Calculated properties

Crystal & Symmetry & System & measured & Theory & Result \\
\hline
SrAgI2Br & C2 & - & - & WC & computed band gap 2.5 eV \\
YRuZn2 & I4/mmm & - & - & PBEsol+DMFT & maximum long-time d-shell magnetic moment in the paramagnetic phase 0.095 Bohr magnetons; largest equal-time local magnetic moment of any d shell 1.417 Bohr magnetons; quasiparticle mass enhancement factor m*/m$_{b}$ 1.111 \\
Rb5CuSb2 & R-3m & on the lattice of K5CuSb2 & - & r2SCAN+D3(BJ) & computed band gap 1.6 eV \\
Y-Li-Au compound YLiAu$_{4}$ & R3m & - & - & PET-MAD-S 1.6 (machine-learned potential) & lowest zone-center optical phonon frequency (negative if imaginary) 42.14 cm^-1 \\
AuCd-type IrMo & - & -2% uniaxial strain parallel to [001] & unstrained IrMo (Pmma): band gap = 0 eV (a metal, no gap) & HSE06 & computed band gap 0.0 eV \\
In$_{2}$SrS$_{2}$Se$_{2}$ & Cccm & - & - & PBEsol & static relative permittivity 11 \\
Co-Cu-Pd compound CoCu$_{2}$Pd$_{2}$ & P3m1 & at 16 GPa & - & HISS & total magnetic moment per atom 0.4 μ_B/atom \\
α-InCuSe$_{2}$ & - & +0.8% uniaxial strain parallel to [110] & unstrained InCuSe2 (chalcopyrite, I-42d): band gap = 1.04 eV (300 K) & r2SCAN0 & computed band gap 1.6 eV \\